DFT results

With r2SCAN+rVV10 on rescaled PBEsol geometries, we obtain for the step along [01-1] (that of faces tilted towards (111)) on the (211) surface of Mo (Im-3m) (unreconstructed, one layer high, from the vicinal (533) surface with terraces 14.4 Å wide) (remark: this method missed its lab check; not converged with the slab's thickness or the k-mesh; depends on the convention for the terraces' area, here their perpendicular projection) a step formation energy per period of 357 meV and a step formation energy per length of 80.1 meV/Å. Calculations on the B step (close-packed, with a triangular microfacet) on the N-ended (111) surface of TiN (Fm-3m) (unreconstructed, one layer high, from the vicinal (553) surface with terraces 11.2 Å wide, lowest-energy edge termination in PBEsol at midway chemical potentials, whose least coordinated atom is N with 3 neighbours, with 0.67 fewer N atoms per period than the crystal and its terraces would have) with DFT (PBEsol) (remark: the same calculation in r2SCAN+rVV10 missed its lab check; the unreconstructed terrace may be unstable against steps) yield a step formation energy per period (chemical potentials midway between the pure elements' limits) of -677 meV, a step formation energy per length (chemical potentials midway between the pure elements' limits) of -227.3 meV/Å, a step formation energy per period (Ti-rich, at pure Ti's chemical potential) of -1972 meV and a step formation energy per period (N-rich, at pure N's chemical potential) of 619 meV. Calculations on the step edge parallel to [-12-10] (vicinal tilt toward (0001)) between (10-11) terraces of hexagonal Ru (P63/mmc) (vicinal surface: (30-34), unreconstructed, step height: one layer, terrace width: 15.6 Å, terrace termination: short d_12, edge termination: 2nd lowest PBEsol energy, min. CN: 7 (Ru)) with RPBE on rescaled PBEsol geometries (remark: the same calculation in r2SCAN+rVV10 missed its lab check; depends on the convention for the terraces' area, here their perpendicular projection) yield a step formation energy per period of 391 meV and a step formation energy per length of 143.5 meV/Å. With r2SCAN+rVV10 on rescaled PBEsol geometries, we obtain for the A step (close-packed, with a square microfacet) on the (111) surface of Al3Sc (L12 structure, unreconstructed, one layer high, from the vicinal (112) surface with terraces 6.7 Å wide, lowest-energy edge termination in PBEsol at midway chemical potentials, whose least coordinated atom is Sc with 7 neighbours, with 0.33 more Sc atoms per period than the crystal and its terraces would have) (remark: this method missed its lab check) a step formation energy per period (chemical potentials midway between the pure elements' limits) of 484 meV, a step formation energy per length (chemical potentials midway between the pure elements' limits) of 83.9 meV/Å, a step formation energy per period (Al-rich, at pure Al's chemical potential) of 810 meV and a step formation energy per period (Sc-rich, at pure Sc's chemical potential) of 159 meV. With r2SCAN+rVV10 on rescaled PBEsol geometries, we obtain for the close-packed ledge of type A, with a fourfold microfacet, on (111)-oriented surfaces of NiSi2 (CaF2 structure, single-trilayer step on unreconstructed (113) vicinal, complete Si/Ni/Si terraces of width 5.5 Å, next-to-lowest-energy PBEsol edge termination at the center of the chemical potential window, 5-coordinate Si as its least coordinated site, 1 additional Si per edge repeat compared with bulk plus terraces) (remark: this method missed its lab check) a step formation energy per period (chemical potentials midway between the pure elements' limits) of 1150 meV, a step formation energy per length (chemical potentials midway between the pure elements' limits) of 302.5 meV/Å, a step formation energy per period (Ni-rich, at pure Ni's chemical potential) of 1421 meV and a step formation energy per period (Si-rich, at pure Si's chemical potential) of 878 meV. Calculations on the step along [010] on the (100) surface of Cu (Fm-3m) (unreconstructed, one layer high, from the vicinal (301) surface with terraces 5.3 Å wide) with RPBE on rescaled PBEsol geometries (remark: the same calculation in r2SCAN+rVV10 missed its lab check) yield a step formation energy per period of 244 meV and a step formation energy per length of 66.5 meV/Å. With DFT (PBEsol), we obtain for the [1-10] step on the (110) surface of MoSi2 (C11b structure, unreconstructed, one layer high, from the vicinal (1 1 -1) surface with terraces 7.8 Å wide, third lowest-energy edge termination in PBEsol at midway chemical potentials, whose least coordinated atom is Mo with 5 neighbours, with 1 fewer Si atom per period than the crystal and its terraces would have) (remark: the same calculation in r2SCAN+rVV10 missed its lab check) a step formation energy per period (chemical potentials midway between the pure elements' limits) of 1522 meV, a step formation energy per length (chemical potentials midway between the pure elements' limits) of 337.2 meV/Å, a step formation energy per period (Mo-rich, at pure Mo's chemical potential) of 1069 meV and a step formation energy per period (Si-rich, at pure Si's chemical potential) of 1974 meV. Calculations on the step along [011] on the (100) surface of Al (Fm-3m) (unreconstructed, one layer high, from the vicinal (11 -1 1) surface with terraces 15.6 Å wide) with LDA on rescaled PBEsol geometries (remark: the same calculation in r2SCAN+rVV10 missed its lab check; not converged with the slab's thickness or the k-mesh) yield a step formation energy per period of 134 meV and a step formation energy per length of 47.6 meV/Å. Calculations on the step along [010] on the Al-ended (100) surface of RuAl (Pm-3m) (unreconstructed, one layer high, from the vicinal (201) surface with terraces 6.0 Å wide, second lowest-energy edge termination in PBEsol at midway chemical potentials, whose least coordinated atom is Al with 8 neighbours, with 0.5 fewer Al atoms per period than the crystal and its terraces would have) with RPBE on rescaled PBEsol geometries (remark: the same calculation in r2SCAN+rVV10 missed its lab check) yield a step formation energy per period (chemical potentials midway between the pure elements' limits) of 979 meV, a step formation energy per length (chemical potentials midway between the pure elements' limits) of 324.1 meV/Å, a step formation energy per period (Ru-rich, at pure Ru's chemical potential) of 664 meV and a step formation energy per period (Al-rich, at pure Al's chemical potential) of 1294 meV. Calculations on the step along [1-11] on the (110) surface of WSi2 (C11b structure, unreconstructed, one layer high, from the vicinal (3 2 -1) surface with terraces 9.8 Å wide, lowest-energy edge termination in PBEsol at midway chemical potentials, whose least coordinated atom is Si with 5 neighbours, stoichiometric) with RPBE on rescaled PBEsol geometries (remark: the same calculation in r2SCAN+rVV10 missed its lab check) yield a step formation energy per period of 273 meV and a step formation energy per length of 59.7 meV/Å. Calculations on the [001] step on the (110) surface of cubic NiAl (Pm-3m) (unreconstructed single-layer step, vicinal (210) surface, terrace width 6.1 Å, most stable edge termination in PBEsol at mid-range chemical potentials, lowest-coordinated atom 8-fold Al, excess of 0.5 Al atoms per period relative to bulk plus terraces) with DFT (PBEsol) (remark: the same calculation in r2SCAN+rVV10 missed its lab check) yield a step formation energy per period (chemical potentials midway between the pure elements' limits) of 329 meV, a step formation energy per length (chemical potentials midway between the pure elements' limits) of 114.8 meV/Å, a step formation energy per period (Ni-rich, at pure Ni's chemical potential) of 668 meV and a step formation energy per period (Al-rich, at pure Al's chemical potential) of -11 meV. Calculations on the close-packed step with a triangular microfacet (type B) between (111) terraces of cubic Rh (Fm-3m) (non-reconstructed (221) vicinal slab, 1 ML step height, 7.7 Å terrace width) with DFT (PBEsol) (remark: the same calculation in r2SCAN+rVV10 missed its lab check) yield a step formation energy per period of 517 meV and a step formation energy per length of 193.6 meV/Å.